Q: What does r²SCAN+rVV10 with HSE06 band edges give for a VH2(111)/NiCl2(0001) stack (remark: this method failed a lab check: a barrier's change between two metals on one substrate)?
A: The n-type SBH is 1.19 eV and the p-type SBH is 3.05 eV.

Task: estimate the r²SCAN+rVV10 with HSE06 band edges result for a ScNi2(100)/AgCd2GaS4(100) stack (remark: this method failed a lab check: a barrier's change between two metals on one substrate).
Answer: n-type SBH 0.130 eV and p-type SBH 2.10 eV